BEEF-vdW on rev-vdW-DF2 geometries run on pristine (100) face of MgO, ordered monolayer of the sulfonic acid C18H38O3S (R-SO3H → RSO3* + H*, R = octadecyl, H* on a surface anion), 3.25 molecules per nm², 2 per cell (remark: not checked against measurements) finished: SAM formation energy per molecule vs the unfunctionalized surface and gas-phase precursor (negative if exothermic) = -2.96 eV
rev-vdW-DF2 run on uncoated θ-TaN(0001) whose outermost layer is Ta, ordered monolayer of the amine C12H27N (R-NH2 → RNH2*, R = dodecyl), 5.38 molecules per nm², 2 per cell (remark: not checked against measurements; the uncoated surface has a lower, rebuilt form) finished: SAM formation energy per molecule vs the unfunctionalized surface and gas-phase precursor (negative if exothermic) = -1.94 eV, SAM formation energy per area vs the unfunctionalized surface and gas-phase precursor (favorable when negative) = -10.4 eV/nm²